Simulation summary

When a neutral Si-on-C antisite (site 2 of 3) in Si5C3 in P3m1 (32-atom cell, Si-rich) is calculated with PET-MAD-S 1.6 (machine-learned potential), the ΔE$_f$ is 3.0 eV.
We ran r2SCAN meta-GGA on a neutral Cd vacancy (V$_{\mathrm{Cd}}$) (site 1 of 3) in lead cadmium tin selenide (Pb$_4$Cd$_3$SnSe$_8$) in Pm, #6 (pure-element reservoirs, 32-atom supercell) and found that its ΔE$_f$ is 1.3 eV.
We ran DFT (PBEsol) on a neutral Se interstitial in HfTiSe4 in Imma (24-atom cell, from the pure elements) (remark: doubtful) and found that its ΔE$_f$ is 2.9 eV.
When a neutral In interstitial (In$_{\mathrm{i}}$) in Y$_3$IrPtAgIn$_3$ in P3, #143 (pure-element reservoirs, 27-atom supercell) is calculated with SevenNet-0 (machine-learned potential), the ΔE$_f$ is 1.4 eV.
We ran DFT (PBEsol) on a neutral H interstitial (H$_{\mathrm{i}}$) in lanthanum copper nitride (La$_3$CuN$_3$) in P4/mmm, #123 (pure-element reservoirs, 28-atom supercell) and found that its ΔE$_f$ is -0.3 eV.
We ran HSE06 hybrid DFT on a neutral W vacancy (V$_{\mathrm{W}}$) in NbW$_2$Mo$_8$ intermetallic in C2/m, #12 (pure-element reservoirs, 33-atom supercell) (remark: doubtful: it includes the strain energy of another functional's geometry) and found that its ΔE$_f$ is 4.3 eV.
When neutral As on the Cu site (As$_{\mathrm{Cu}}$) (site 2 of 2) in Zr$_2$Cu$_2$GeSiAs$_2$ in P$\bar{4}$m2, #115 (pure-element reservoirs, 32-atom supercell) is calculated with DFT (PBEsol), the ΔE$_f$ is 2.5 eV.
We ran r2SCAN meta-GGA on a neutral W vacancy (V$_{\mathrm{W}}$) in WRh$_5$ intermetallic in P$\bar{6}$2m, #189 (supercell of 36 atoms, under tungsten-rich conditions) and found that its ΔE$_f$ is 3.4 eV.
We ran PET-MAD-S 1.6 (machine-learned potential) on a neutral H interstitial (H$_{\mathrm{i}}$) in lutetium palladium arsenide (LuPdAs) in P31m, #157 (pure-element reservoirs, 27-atom supercell) and found that its ΔE$_f$ is 0.6 eV.
When a neutral Au vacancy (V$_{\mathrm{Au}}$) (site 3 of 7) in Pd$_3$Au$_{13}$ intermetallic in Amm2, #38 (supercell of 32 atoms, under palladium-rich conditions) is calculated with HSE06 hybrid DFT (remark: doubtful: it includes the strain energy of another functional's geometry), the ΔE$_f$ is 0.8 eV.
When a neutral Pt vacancy (V$_{\mathrm{Pt}}$) (site 1 of 3) in Ba$_2$Pt$_4$Ga$_3$Sn intermetallic in P$\bar{4}$m2, #115 (pure-element reservoirs, 30-atom supercell) is calculated with r2SCAN meta-GGA, the ΔE$_f$ is 1.3 eV.
We ran DFT (PBEsol) on neutral Mg on the Al site (Mg$_{\mathrm{Al}}$) in Mg$_3$Pd$_4$Al$_2$ intermetallic in P$\bar{3}$m1, #164 (pure-element reservoirs, 36-atom supercell) and found that its ΔE$_f$ is 0.4 eV.